DFT results

MnThSiN (P4/nmm); r2SCAN; formation energy: -1.04 eV/atom
GaFeMn (P6$_3$/mmc); r2SCAN; formation energy: -0.10 eV/atom
L12 Rh$_3$Zr; r2SCAN; formation energy: -0.74 eV/atom
CsPdF4 (P4/mbm); r2SCAN; formation energy: -2.09 eV/atom
Nb$_3$Sr$_2$Li$_2$O$_{10}$ (I4/mmm); r2SCAN; formation energy: -2.99 eV/atom
Rb$_2$PtI$_6$ (rubidium hexaiodoplatinate(IV)) (Fm$\bar{3}$m); HSEsol; formation energy: -0.90 eV/atom
KSiBO$_4$ (C2); HSE06; formation energy: -2.62 eV/atom
FeLu$_2$Li$_2$O$_5$ (C2/m); r2SCAN+U; formation energy: -2.88 eV/atom
MoScB$_4$ (P6/mmm); r2SCAN; formation energy: -0.70 eV/atom
MnH(NH2) (Pma2); r2SCAN+rVV10; formation energy: -0.22 eV/atom
Pt$_5$Y (F$\bar{4}$3m); r2SCAN; formation energy: -0.67 eV/atom
ZrYbO$_3$ (Pnma); r2SCAN; formation energy: -3.57 eV/atom